{"formula": "AgZnGaS3", "sg": "Cm", "case": "(010) surface, 9.5 Å film", "xc": "HISS", "ionization potential [eV]": 6.9}
{"formula": "barite (barium sulfate)", "case": "(100) face, 8.8 Å film", "xc": "optB88-vdW", "ionization potential [eV]": 5.7}
{"formula": "Hg3SSe2", "sg": "Cc", "case": "(010) surface, 19.3 Å film", "xc": "HSEsol", "ionization potential [eV]": 5.8}
{"formula": "HfS2", "case": "sheet", "xc": "WC", "ionization potential [eV]": 6.3}
{"formula": "CsHgBrI2", "sg": "P21/m", "case": "(110) surface, 10.2 Å film", "xc": "LDA", "ionization potential [eV]": 6.6}
{"formula": "ZrPt2S6", "sg": "No. 12", "case": "sheet, 2 layers", "xc": "r²SCAN+D3(BJ)+SOC", "remark": "doubtful: the cells may differ in a second way, such as a distortion that only some of them made, so their differences needn't come from the stated change", "ionization potential [eV]": 6.2}
{"formula": "Pb2SnSTe2 (11-20)", "sg": "No. 156", "case": "8.8 Å film", "xc": "PBEsol", "ionization potential [eV]": 4.6}
{"formula": "Bi5Sb7 (010)", "sg": "No. 8", "case": "13.2 Å film", "xc": "PBEsol", "remark": "doubtful: the cells may differ in a second way, such as a distortion that only some of them made, so their differences needn't come from the stated change", "ionization potential [eV]": 4.4}
{"formula": "CdZn4S5 (100)", "sg": "No. 44", "case": "7.7 Å film", "xc": "LDA", "ionization potential [eV]": 6.3}
{"formula": "SC16 gallium(III) arsenide (001)", "sg": "No. 205", "case": "6.9 Å film", "observed": "GaAs (F-43m): ionisation energy = 5.4 eV ((001) face, c(2x8) reconstruction, corrected value, ultraviolet photoemission)", "xc": "PBEsol", "ionization potential [eV]": 5.3}
{"formula": "K2MgSnTe4 (100)", "sg": "No. 121", "case": "17.1 Å film", "xc": "PBEsol", "ionization potential [eV]": 5.5}
{"formula": "cobalt phosphoselenide (001)", "sg": "No. 61", "case": "16.6 Å film", "xc": "HLE16", "ionization potential [eV]": 6.2}
{"formula": "FeSeS", "sg": "P213", "case": "(001) surface, 13.8 Å film", "xc": "TASK", "ionization potential [eV]": 4.8}
{"formula": "AgCuIn2S4 (100)", "sg": "No. 121", "case": "8.5 Å film", "xc": "vdW-DF3-opt2", "ionization potential [eV]": 6.0}
{"formula": "stannite Ag2CdGeSe4 (100)", "case": "5.9 Å film", "xc": "PBEsol", "ionization potential [eV]": 5.5}
{"formula": "CdCo2F6", "sg": "P-31m", "case": "(10-11) surface, 13.2 Å film", "xc": "BLYP", "ionization potential [eV]": 5.2}
{"formula": "CoRhF6 (11-20)", "sg": "No. 148", "case": "12.4 Å film", "xc": "HSE06", "ionization potential [eV]": 9.0}
{"formula": "LiSnBr3", "case": "point defect V_Sn⁰ in a sheet, 20-atom cell", "xc": "r²SCAN+D3(BJ)", "remark": "doubtful", "ionization potential [eV]": 6.3}
{"formula": "MgAgCl3 (010)", "sg": "No. 11", "case": "13.0 Å film", "xc": "HISS", "ionization potential [eV]": 8.0}
{"formula": "FrKI2", "sg": "R-3m", "case": "(10-10) surface, 9.0 Å film", "xc": "PBEsol", "ionization potential [eV]": 5.1}
{"formula": "In3Al2N3P2 (010)", "sg": "No. 8", "case": "7.2 Å film", "xc": "r2SCAN", "ionization potential [eV]": 5.3}
{"formula": "KGaPo2 (101)", "sg": "No. 140", "case": "8.2 Å film", "xc": "r2SCAN", "ionization potential [eV]": 4.7}
{"formula": "chromium(III) oxychloride", "case": "point defect N_O in a sheet, 12.5% N", "xc": "LAK", "ionization potential [eV]": 6.8}
{"formula": "RbNaSe (100)", "sg": "No. 129", "case": "9.6 Å film", "xc": "MGGAC", "ionization potential [eV]": 3.9}
{"formula": "CdHg3S2Te2 (11-20)", "sg": "No. 160", "case": "6.6 Å film", "xc": "PBEsol", "ionization potential [eV]": 5.3}
{"formula": "AlPSiS", "case": "point defect S_P⁰ in a sheet, 48-atom cell", "xc": "r2SCAN", "remark": "doubtful: the cell's symmetry or starting geometry may have kept it from a lower structure", "ionization potential [eV]": 4.4}
{"formula": "Ba2HgSbBi", "sg": "Cmc21", "case": "(100) surface, 9.8 Å film", "xc": "r2SCAN", "ionization potential [eV]": 3.8}
{"formula": "MgCdZnTe3 (010)", "sg": "No. 44", "case": "8.9 Å film", "xc": "r2SCAN", "ionization potential [eV]": 5.7}
{"formula": "La2Ni2AsP", "sg": "P-6m2", "case": "(11-20) surface, 4.1 Å film", "xc": "GAM", "ionization potential [eV]": 3.2}
{"formula": "GaAl4As2Sb3", "sg": "I-4m2", "case": "(100) surface, 4.2 Å film", "xc": "LDA", "ionization potential [eV]": 5.2}
{"formula": "Pt3PdSe8", "sg": "R-3m", "case": "sheet, 2 layers", "xc": "r²SCAN+D3(BJ)-ATM", "ionization potential [eV]": 5.5}
{"formula": "Na2LiPSe4 (100)", "sg": "No. 82", "case": "14.2 Å film", "xc": "AM05", "ionization potential [eV]": 5.3}